Simulation summary

- intermetallic ZrPtBe (space group #194), NM calculation: r2SCAN bulk elastic modulus 162 GPa
- MnCr(BO3)2 (space group P-1): PBE theoretical density 4.12 g/cc, cohesive energy Ec 5.99 eV per atom
- Sr2SiSe4 (space group #40): a learned potential, on a structure that the potential relaxed and DFT didn't equilibrium volume V0 from ML force field relaxation only (no DFT relaxation) 27.83 Å^3/atom, formation energy from a machine-learning potential on its own relaxed structure without DFT relaxation -1.620 eV per atom, ΔE_MLIP vs. competing phases (MLIP-relaxed, not DFT-relaxed) 6 meV per atom
- intermetallic Np2MgIr3 (space group #194): r2SCAN heat of formation -0.65 eV per atom
- Li2CuO4 (space group #10): PBE net magnetic moment μ 0.00 μB per atom
- SbO2F (space group #12): r²SCAN+rVV10 volume per atom 12.6 Å^3/atom
- potassium manganese oxide KMn4O8 (space group #12): r²SCAN+U+rVV10 (remark: the magnetic order is undecided) largest local moment 3.31 μ_B, μ0M 0.31 T, lowest energy among non-FM spin configurations, referenced to FM -8 meV per magnetic atom
- Cs2AuInBr6 (space group I4/mmm): HSE06 calculated band-gap energy 1.17 eV
- sodium manganese chromium bromide NaMnCrBr6 (space group #216): r²SCAN+U heat of formation -1.06 eV per atom
- Ta2Ru5SnB2 (space group P4/mbm): PBE theoretical density 12.35 g/cc, formation energy with respect to competing phases -21 meV per atom, cohesive energy Ec 7.01 eV per atom, D(EF) 0.32 per eV per atom
- Heusler AlPt2Sc: PBEsol theoretical density 12.17 g/cc, D(EF) 0.44 per eV per atom
- AgMnO2 (space group I-42d): r²SCAN+U volume per atom 12.5 Å^3/atom
- titanium vanadium zinc boride Ti3V2Zn4B10 (space group #160): PBE net magnetic moment μ 0.00 μB per atom
- lithium strontium vanadium fluoride LiSrVF6 (space group #163): r²SCAN+U (remark: the magnetic order is undecided) largest local moment 1.54 μ_B, μ0M 0.19 T, lowest energy among non-FM spin configurations, referenced to FM 0.0 meV per magnetic atom
- GaCsTeSe (space group #71): r2SCAN volume per atom 39.0 Å^3/atom
- Sc3TeI7 (space group #156): vdW-DF-cx theoretical density 4.95 g/cc, formation energy with respect to competing phases 12 meV per atom